Substitutional As on the Se site (As_Se) in orthorhombic AgYBaS2Se [Cmcm, No. 63] (substitution level 1/6) was studied in DFT-PBEsol (remark: doubtful), where its energy of substitution equals 2.05 eV.
Substitutional Tl on the In site (Tl_In) (3-fold site) in rhombohedral In2S [R-3m, No. 166] (substitution level 1/16) was studied in MS0 (remark: doubtful: it includes the strain energy of another functional's geometry), where its energy of substitution equals 0.09 eV.
Within DFT-r2SCAN, substitutional Li on the Cu site (Li_Cu) in L10 CuAu (substitution level 1/16) is found to have an energy of substitution of -1.03 eV.
Substitutional Y on the Hf site (Y_Hf) in trigonal ordered Hf0.5Zr0.5As0.5P0.5 [P-3m1, No. 164] (substitution level 1/8) was studied in DFT-PBEsol, where its energy of substitution equals -0.30 eV.
W substituting for Zr in Co2ZrSi2 [I4/mmm] (1 in 5) was studied in r²SCAN+rVV10, where its energy of substitution equals 3.50 eV.
Within DFT-r2SCAN, substitutional As on the S site (As_S) (site 2 of 2) in orthorhombic ordered Cd0.5Hg0.5S [Pmc21, No. 26] (substitution level 1/16) is found to have an energy of substitution of 2.04 eV.
Within r²SCAN+D4, Cl substituting for Te (site 1 of 3) in MgCd5Te6 [P-4m2] (1 in 12) is found to have an energy of substitution of 0.51 eV.
Substitutional Ir on the Pt site (Ir_Pt) (site 1 of 3) in orthorhombic Pt4HfSr2Ge3 [C222, No. 21] (substitution level 1/12) was studied in r²SCAN+rVV10 (remark: doubtful: it includes the strain energy of another functional's geometry), where its energy of substitution equals 0.27 eV.
Within DFT-HSE06, substitutional Zn on the Hg site (Zn_Hg) (site 1 of 2) in monoclinic ordered Mg0.2Cd0.4Hg0.4Te [Cm, No. 8] (substitution level 1/6) is found to have an energy of substitution of -0.64 eV.
Within DFT-HSE06, substitutional Mn on the Ni site (Mn_Ni) in trigonal Ni6ScSi6 [P-31m, No. 162] (substitution level 1/18) is found to have an energy of substitution of 2.16 eV.
Within DFT-PBEsol, substitutional F on the O site (F_O) (next to 3 Sc and 1 Zn) in rhombohedral GaZnScO4 [R3m, No. 160] (substitution level 1/16) is found to have an energy of substitution of 0.60 eV.
Substitutional Co on the Rh site (Co_Rh) in cubic RhIr6Ti [Fm-3m, No. 225] (substitution level 1/4) was studied in DFT-PBEsol (remark: doubtful), where its energy of substitution equals 0.33 eV.
Substitutional Ag on the In site (Ag_In) in hexagonal In2RuHf6 [P-62m, No. 189] (substitution level 1/6) was studied in DFT-HSE06, where its energy of substitution equals 1.24 eV.
Substitutional Sb on the Te site (Sb_Te) in tetragonal MgLi2GeTe4 [I-4, No. 82] (substitution level 1/16) was studied in r²SCAN+D3(BJ)-ATM (remark: doubtful: it includes the strain energy of another functional's geometry), where its energy of substitution equals 1.77 eV.
Cr substituting for Nb in Ca2Nb2O7 [Fd-3m] (1 in 8) was studied in DFT-r2SCAN (remark: doubtful), where its energy of substitution equals 4.55 eV.
Within DFT-r2SCAN, substitutional Hf on the Zr site (Hf_Zr) in hexagonal CuAgZr [P-6m2, No. 187] (substitution level 1/12) is found to have an energy of substitution of 0.21 eV.
Within DFT-r2SCAN, substitutional As on the P site (As_P) (6-fold site) in rhombohedral Zn4KP3 [R-3m, No. 166] (substitution level 1/12) is found to have an energy of substitution of 0.03 eV.
Within DFT-PBEsol, substitutional Ga on the Al site (Ga_Al) (next to 4 Al and 8 Ti) in tetragonal Al4TaTi3 [P4/mmm, No. 123] (substitution level 1/16) is found to have an energy of substitution of -0.23 eV.
Substitutional Na on the Ga site (Na_Ga) in rock-salt GaN (substitution level 1/27) was studied in DFT-HSE06 (remark: doubtful: it includes the strain energy of another functional's geometry), where its energy of substitution equals 3.55 eV.
Substitutional Sb on the Sn site (Sb_Sn) (site 2 of 3) in tetragonal Sn7Ir5 [I4mm, No. 107] (substitution level 1/21) was studied in DFT-r2SCAN, where its energy of substitution equals 0.07 eV.
Within DFT-r2SCAN, substitutional Ca on the Ba site (Ca_Ba) in cubic BaSi2 (substitution level 1/16) is found to have an energy of substitution of 0.31 eV.
Substitutional Si on the Se site (Si_Se) (next to 2 Cu and 2 Ge) in orthorhombic Cu2GeSe3 [Imm2, No. 44] (substitution level 1/15) was studied in r²SCAN+rVV10, where its energy of substitution equals 1.21 eV.
P substituting for N (site 2 of 4) in Ga5AlN4As2 [Cm] (1 in 12) was studied in r²SCAN+D3(BJ)-ATM, where its energy of substitution equals -0.25 eV.
Within GAM, substitutional Ca on the Ba site (Ca_Ba) in hexagonal BiAgBa [P63/mmc, No. 194] (substitution level 1/8) is found to have an energy of substitution of 0.73 eV.